{"compound": "SiC", "space_group": "P63mc, No. 186", "system": "Na interstitial at the (6,2) double Shockley stacking fault on the (0001) plane, 4H, Zhdanov sequence towards the Si face, q = +1", "method": "r²SCAN (VASP)", "remark": "not checked against measurements; the roomier sites of the hexagonal layers at the fault's edges weren't tried; uncertain by about 0.01 eV from the potential step across the fault", "segregation energy (on the lowest site near the fault's middle, negative if bound, from the side of the polar fault on which the guest's energy is lower) [eV]": 1.413}
{"compound": "the first transition state in the aqueous cleavage of the Si-O bond of SiF3-OAl(OH)3⁻ (a cluster model of a silicate of Al) by acid hydrolysis with H3O⁺", "system": "3 further explicit waters, etchant at 1 mol/L, associative path; at this point: Si-O forms and H transfer", "method": "B3LYP-D4/C-PCM", "Si-O distance (bond to the leaving group) [Å]": 1.610, "magnitude of the imaginary frequency [cm-1]": 601, "Si-O distance (forming bond) [Å]": 1.906, "angle between the forming bond and the bond to the leaving group [degrees]": 91}
{"compound": "reaction Ni(CH2CHCH2)(Cp)* → Ni(CH2CHCH)(Cp)* + H* on Si-terminated NiSi2(111) precovered with 7.8 Cl per nm²", "system": "lateral cell area: 1.15 nm²", "method": "harmonic transition-state theory on optB88-vdW//rev-vdW-DF2", "remark": "the same calculation in rev-vdW-DF2 missed its lab check on clean surfaces' barriers; the surface itself rearranges; the layer rearranges into a higher form than its reference, and a lower one may exist; may be too fast, as any rise to the separated fragments isn't counted", "log10 of the forward rate constant in s⁻¹ (200 °C)": -11.0, "log10 of the forward rate constant in s⁻¹ (300 °C)": -7.0, "log10 of the forward rate constant in s⁻¹ (400 °C)": -4.2, "log10 of the reaction probability per collision from the gas (300 °C, if the layer doesn't block it)": -17.1}
{"compound": "AlAs", "space_group": "F-43m", "system": "In on Al's site at the As core of the 30° Shockley partial, Burgers vector 1/6⟨112⟩, line along ⟨110⟩, glide plane (111), core structure: glide set, with its core atoms paired along the line, one defect per 16.1 Å of line", "method": "r2SCAN", "distance from In to its nearest atom (in the bulk, charge 0) [Å]": 2.60, "Löwdin charge of In (in the bulk, charge 0) [e]": 0.29, "relaxation volume (in the bulk, charge 0) [Å³]": 9.7}